First-principles data

compound  system  method  remark  initial-state Zn 1s core-level shift (CLS) from the mean Zn binding energy in the defect-free film [eV]  initial-state Zn 1s core-level shift (CLS) from the same atom's binding energy in the pristine structure [eV]
amorphous Ga-Zn oxide (Ga:Zn = 1:5)  Zn atom (bonded to 4 O; 3.48 Å from the defect) at interstitial H (charge -1; as H on metal; nearest metals Zn at 1.6 Å, Zn at 1.7 Å, Zn at 3.1 Å, Zn at 3.5 Å and Ga at 3.5 Å)  r²SCAN  not checked against measurements; a learned potential made the glass; usually not the lowest form at this charge; includes a lasting rearrangement of the glass; without the cell's charged background, about 0.2 eV higher per unit of positive charge; with the core hole its sign may differ  0.20  -0.12